Computed values

- third transition state in the aqueous cleavage of the Si-Si bond of SiH2(OH)-Si(GeH3)3 (a cluster model of SiGe) by HF2⁻, 3 further explicit waters, etchant at 1 mol/L, associative path; at this point: H transfer: ωB97M-V/SMD//B3LYP-D4 IAO atomic charge at the Si centre 1.43 e, net atomic charge of the leaving Si from IAO population analysis -0.24 e
- second intermediate in the aqueous cleavage of the Si-H bond of SiH3-H by OH⁻, 3 further explicit waters, etchant at 1 mol/L, associative path; at this point: with the bond broken and a new group on the center: ωB97M-V/SMD//B3LYP-D4 IAO atomic charge at the Si centre 1.01 e, net atomic charge of the leaving H from IAO population analysis -0.51 e, WBI of the newly formed Si–O bond 0.78
- the second intermediate in the aqueous cleavage of the Si-Ge bond of SiH2(GeH3)-GeH3 (a cluster model of SiGe) by OH⁻, 3 further explicit waters, etchant at 1 mol/L, associative path; at this point: with the bond broken and a new group on the center: ωB97M-V/SMD//B3LYP-D4 IAO atomic charge at the Si centre 0.89 e, net atomic charge of the leaving Ge from IAO population analysis -0.42 e, WBI of the newly formed Si–O bond 0.75
- second intermediate in the aqueous cleavage of the Si-Ge bond of Si(GeH3)(OH)2-GeH3 (a cluster model of SiGe) by water, 3 further explicit waters, in pure water, associative path; at this point: with the bond broken and a new group on the center: ωB97M-V/SMD//B3LYP-D4 IAO atomic charge at the Si centre 1.55 e, net atomic charge of the leaving Ge from IAO population analysis -0.32 e
- the second intermediate in the aqueous cleavage of the Si-Si bond of SiH2(OH)-SiF3 (a cluster model of silicon) by F⁻, 3 further explicit waters, etchant at 1 mol/L, associative path; at this point: with the bond broken and a new group on the center: ωB97M-V/SMD//B3LYP-D4 IAO atomic charge at the Si centre 1.44 e, net atomic charge of the leaving Si from IAO population analysis 0.96 e, WBI of the newly formed Si–F bond 0.59
- intermediate in the aqueous cleavage of the Si-Si bond of SiH2-SiH2 in the ring SiH2(SiH2)3 (a cluster model of amorphous silicon) by water, 3 further explicit waters, in pure water, direct path with no adduct; at this point: with the bond broken and a new group on the center: ωB97M-V/SMD//B3LYP-D4 IAO atomic charge at the Si centre 0.84 e, net atomic charge of the leaving Si from IAO population analysis -0.33 e, WBI of the newly formed Si–O bond 0.71
- third transition state of the Si-Ge bond rupture mechanism in the wet etching of SiGe by aqueous HF2⁻ (cluster model SiH(GeH3)2-GeH3), 3 further explicit waters, etchant at 1 mol/L, associative path; at this point: Si-F forms and H transfer: ωB97M-V/SMD//B3LYP-D4 IAO atomic charge at the Si centre 0.81 e, net atomic charge of the leaving Ge from IAO population analysis -0.38 e, Wiberg bond index of the forming Si–F bond 0.14
- second intermediate in the aqueous cleavage of the Si-C bond of Si(CH3)2(OH)-CH3 (a cluster model of a low-k organosilicate) by acid hydrolysis with H3O⁺, 3 further explicit waters, etchant at 1 mol/L, dissociative path; at this point: with the bond broken and nothing in its place: ωB97M-V/SMD//B3LYP-D4 IAO atomic charge at the Si centre 1.70 e, net atomic charge of the leaving C from IAO population analysis -0.67 e